Simulation summary

Calculations on a Pt-for-Al substitution (Pt_Al) in wurtzite aluminum nitride (charge -3, Pt relaxed off the site, no free-carrier scattering, 1e20 defects/cm³) with PBEsol (partly with r2SCAN force constants) + T-matrix and Boltzmann transport (remark: the same calculation in r2SCAN missed its lab check on dopants that give free carriers; the defect's scattering is probably a little low) yield a mean inverse phonon lifetime at 2 THz from defect-induced force-constant changes alone of 1.5 ns⁻¹, a mean inverse phonon lifetime at 3 THz from defect-induced force-constant changes alone of 10 ns⁻¹, a mean inverse phonon lifetime at 4 THz from defect-induced force-constant changes alone of 150 ns⁻¹, a mean inverse phonon lifetime at 6 THz from defect-induced force-constant changes alone of 230 ns⁻¹, a mean inverse phonon lifetime at 8 THz from defect-induced force-constant changes alone of 210 ns⁻¹ and a mean inverse phonon lifetime at 12 THz from defect-induced force-constant changes alone of 170 ns⁻¹.
Calculations on Na on In's site in ZnInGaO4 in R3m (ordered model, charge -2, no free-carrier scattering, 1e20 defects/cm³) with HSE06 (partly with r2SCAN force constants) + T-matrix and Boltzmann transport (remark: the same calculation in r2SCAN missed its lab check on dopants that give free carriers; the defect's scattering is probably a little low; the change in the bonds probably reaches beyond the atoms calculated; the real, disordered material conducts heat much less well) yield a mean inverse phonon lifetime at 0.5 THz from defect-induced force-constant changes alone of 0.028 ns⁻¹, a mean inverse phonon lifetime at 1 THz from defect-induced force-constant changes alone of 0.41 ns⁻¹, a mean inverse phonon lifetime at 1.5 THz from defect-induced force-constant changes alone of 2.1 ns⁻¹, a mean inverse phonon lifetime at 2 THz from defect-induced force-constant changes alone of 54 ns⁻¹, a mean inverse phonon lifetime at 3 THz from defect-induced force-constant changes alone of 67 ns⁻¹ and a mean inverse phonon lifetime at 4 THz from defect-induced force-constant changes alone of 77 ns⁻¹.
Calculations on Ir on Si's site in diamond cubic Si in Fd-3m (charge +1, no free-carrier scattering, 1e20 defects/cm³) with PBEsol (partly with r2SCAN force constants) + T-matrix and Boltzmann transport (remark: the same calculation in r2SCAN missed its lab check on dopants that give free carriers; from a small supercell, whose images affect the defect strongly) yield a mean inverse phonon lifetime at 1 THz from defect-induced force-constant changes alone of 0.066 ns⁻¹, a mean inverse phonon lifetime at 1.5 THz from defect-induced force-constant changes alone of 0.33 ns⁻¹, a mean inverse phonon lifetime at 2 THz from defect-induced force-constant changes alone of 1.1 ns⁻¹, a mean inverse phonon lifetime at 3 THz from defect-induced force-constant changes alone of 14 ns⁻¹, a mean inverse phonon lifetime at 4 THz from defect-induced force-constant changes alone of 61 ns⁻¹ and a mean inverse phonon lifetime at 6 THz from defect-induced force-constant changes alone of 71 ns⁻¹.
With PBEsol (partly with r2SCAN force constants) + T-matrix and Boltzmann transport, we obtain for a Ta-for-C substitution (Ta_C) in β-silicon carbide (charge +1, Ta relaxed off the site, no free-carrier scattering, 1e20 defects/cm³) (remark: the same calculation in r2SCAN missed its lab check on dopants that give free carriers; the defect's scattering is probably a little low; from a small supercell, whose images affect the defect strongly) a mean inverse phonon lifetime at 2 THz from defect-induced force-constant changes alone of 0.40 ns⁻¹, a mean inverse phonon lifetime at 3 THz from defect-induced force-constant changes alone of 2.6 ns⁻¹, a mean inverse phonon lifetime at 4 THz from defect-induced force-constant changes alone of 12 ns⁻¹, a mean inverse phonon lifetime at 6 THz from defect-induced force-constant changes alone of 230 ns⁻¹, a mean inverse phonon lifetime at 8 THz from defect-induced force-constant changes alone of 190 ns⁻¹ and a mean inverse phonon lifetime at 12 THz from defect-induced force-constant changes alone of 140 ns⁻¹.
Calculations on a Be-for-Si substitution (Be_Si) in beta-silicon nitride (charge -2, no free-carrier scattering, 1e20 defects/cm³) with PBEsol (partly with r2SCAN force constants) + T-matrix and Boltzmann transport (remark: the same calculation in r2SCAN missed its lab check on dopants that give free carriers; the defect's scattering is probably a little low; the change in the bonds probably reaches beyond the atoms calculated; this method makes the pure crystal's conductivity far too high) yield a mean inverse phonon lifetime at 2 THz from defect-induced force-constant changes alone of 0.15 ns⁻¹, a mean inverse phonon lifetime at 3 THz from defect-induced force-constant changes alone of 1.5 ns⁻¹, a mean inverse phonon lifetime at 4 THz from defect-induced force-constant changes alone of 2.3 ns⁻¹, a mean inverse phonon lifetime at 6 THz from defect-induced force-constant changes alone of 26 ns⁻¹, a mean inverse phonon lifetime at 8 THz from defect-induced force-constant changes alone of 58 ns⁻¹ and a mean inverse phonon lifetime at 12 THz from defect-induced force-constant changes alone of 96 ns⁻¹.
With PBEsol (partly with r2SCAN force constants) + T-matrix and Boltzmann transport, we obtain for a La-for-Zn substitution (La_Zn) in B4 zinc oxide (charge +1, no free-carrier scattering, 1e20 defects/cm³) (remark: the same calculation in r2SCAN missed its lab check on dopants that give free carriers; the defect's scattering is probably a little low; the longest shear waves are probably too slow) a mean inverse phonon lifetime at 0.5 THz from defect-induced force-constant changes alone of 0.21 ns⁻¹ and a mean inverse phonon lifetime at 1 THz from defect-induced force-constant changes alone of 3.2 ns⁻¹.
Calculations on an Ag-for-Al substitution (Ag_Al) in alpha-aluminum oxide (charge -2, Ag relaxed off the site, no free-carrier scattering, 1e20 defects/cm³) with HSE06 (partly with r2SCAN force constants) + T-matrix and Boltzmann transport (remark: the same calculation in r2SCAN missed its lab check on dopants that give free carriers; the defect's scattering is probably a little low) yield a mean inverse phonon lifetime at 2 THz from defect-induced force-constant changes alone of 1.2 ns⁻¹, a mean inverse phonon lifetime at 3 THz from defect-induced force-constant changes alone of 6.0 ns⁻¹, a mean inverse phonon lifetime at 4 THz from defect-induced force-constant changes alone of 26 ns⁻¹, a mean inverse phonon lifetime at 6 THz from defect-induced force-constant changes alone of 150 ns⁻¹, a mean inverse phonon lifetime at 8 THz from defect-induced force-constant changes alone of 190 ns⁻¹ and a mean inverse phonon lifetime at 12 THz from defect-induced force-constant changes alone of 220 ns⁻¹.
Calculations on a Si-for-B substitution (Si_B) in boron nitride in No. 216 (charge +1, no free-carrier scattering, 1e20 defects/cm³) with HSE06 (partly with r2SCAN force constants) + T-matrix and Boltzmann transport (remark: the same calculation in r2SCAN missed its lab check on dopants that give free carriers; the defect's scattering is probably a little low) yield a mean inverse phonon lifetime at 3 THz from defect-induced force-constant changes alone of 0.016 ns⁻¹, a mean inverse phonon lifetime at 4 THz from defect-induced force-constant changes alone of 0.052 ns⁻¹, a mean inverse phonon lifetime at 6 THz from defect-induced force-constant changes alone of 0.29 ns⁻¹, a mean inverse phonon lifetime at 8 THz from defect-induced force-constant changes alone of 1.1 ns⁻¹, a mean inverse phonon lifetime at 12 THz from defect-induced force-constant changes alone of 7.2 ns⁻¹ and a mean inverse phonon lifetime at 16 THz from defect-induced force-constant changes alone of 36 ns⁻¹.
Calculations on a F-for-As substitution (F_As) in cubic boron arsenide (charge +1, 1 unpaired electron, F relaxed off the site, no free-carrier scattering, 1e20 defects/cm³) with HSE06 (partly with r2SCAN force constants) + T-matrix and Boltzmann transport (remark: the same calculation in r2SCAN missed its lab check on dopants that give free carriers; leaves out scattering by the defect's spin or reorientation; from a small supercell, whose images affect the defect strongly) yield a mean inverse phonon lifetime at 1.5 THz from defect-induced force-constant changes alone of 4.1 ns⁻¹, a mean inverse phonon lifetime at 2 THz from defect-induced force-constant changes alone of 310 ns⁻¹, a mean inverse phonon lifetime at 3 THz from defect-induced force-constant changes alone of 35 ns⁻¹, a mean inverse phonon lifetime at 4 THz from defect-induced force-constant changes alone of 120 ns⁻¹, a mean inverse phonon lifetime at 6 THz from defect-induced force-constant changes alone of 93 ns⁻¹ and a mean inverse phonon lifetime at 8 THz from defect-induced force-constant changes alone of 96 ns⁻¹.
Calculations on Na on C's site in C in Fd-3m (charge +1, 2 unpaired electrons, no free-carrier scattering, 1e20 defects/cm³) with r2SCAN + T-matrix and Boltzmann transport (remark: this method missed its lab check on dopants that give free carriers; leaves out scattering by the defect's spin or reorientation; rough, as its spin state depends on the k-points) yield a mean inverse phonon lifetime at 4 THz from defect-induced force-constant changes alone of 2.3 ns⁻¹, a mean inverse phonon lifetime at 6 THz from defect-induced force-constant changes alone of 34 ns⁻¹, a mean inverse phonon lifetime at 8 THz from defect-induced force-constant changes alone of 680 ns⁻¹, a mean inverse phonon lifetime at 12 THz from defect-induced force-constant changes alone of 70 ns⁻¹, a mean inverse phonon lifetime at 16 THz from defect-induced force-constant changes alone of 140 ns⁻¹ and a mean inverse phonon lifetime at 24 THz from defect-induced force-constant changes alone of 120 ns⁻¹.
With HSE06 (partly with r2SCAN force constants) + T-matrix and Boltzmann transport, we obtain for a Mn-for-Ge substitution (Mn_Ge) in zinc-blende Ge0.5Si0.5 (ordered model, neutral, 3 unpaired electrons, 1e20 defects/cm³) (remark: the same calculation in r2SCAN missed its lab check; leaves out scattering by the defect's spin or reorientation; rough, as its electronic state depends on the k-points; the real, disordered material conducts heat much less well) a mean inverse phonon lifetime at 0.5 THz from defect-induced force-constant changes alone of 0.23 ns⁻¹, a mean inverse phonon lifetime at 1 THz from defect-induced force-constant changes alone of 5.7 ns⁻¹, a mean inverse phonon lifetime at 1.5 THz from defect-induced force-constant changes alone of 96 ns⁻¹, a mean inverse phonon lifetime at 2 THz from defect-induced force-constant changes alone of 240 ns⁻¹, a mean inverse phonon lifetime at 3 THz from defect-induced force-constant changes alone of 110 ns⁻¹ and a mean inverse phonon lifetime at 4 THz from defect-induced force-constant changes alone of 83 ns⁻¹.
With r2SCAN + T-matrix and Boltzmann transport, we obtain for P on N's site in wurtzite GaN in P63mc (neutral, 1e20 defects/cm³) (remark: this method missed its lab check) a mean inverse phonon lifetime at 1 THz from defect-induced force-constant changes alone of 0.020 ns⁻¹, a mean inverse phonon lifetime at 1.5 THz from defect-induced force-constant changes alone of 0.11 ns⁻¹, a mean inverse phonon lifetime at 2 THz from defect-induced force-constant changes alone of 0.42 ns⁻¹, a mean inverse phonon lifetime at 3 THz from defect-induced force-constant changes alone of 3.8 ns⁻¹, a mean inverse phonon lifetime at 4 THz from defect-induced force-constant changes alone of 40 ns⁻¹ and a mean inverse phonon lifetime at 6 THz from defect-induced force-constant changes alone of 37 ns⁻¹.